| Formula | System | Functional | Remark | Spin-up minus spin-down s-electron count in the atomic PAW sphere [electrons] | Spin-up minus spin-down p occupancy of the atom's PAW sphere [electrons] |
|---|---|---|---|---|---|
| a-InGaZnO4 (low density, 5.53 g/cc) | O atom (neighbours In at 2.16 Å (which has 6 O), Zn at 2.21 Å (5 O), In at 2.24 Å (4 O), In at 2.25 Å (6 O); 3.24 Å from the defect) at an O vacancy holding one H (charge 0; as H on metal; the missing O was bonded to 1 In, 1 Ga and 1 Zn; nearest metals Ga at 1.7 Å, Zn at 2.2 Å, In at 2.6 Å, Zn at 3.1 Å and Zn at 3.5 Å) | r²SCAN | a learned potential made the glass; this form is never the stable one in HSE06 | 0.006 | 0.060 |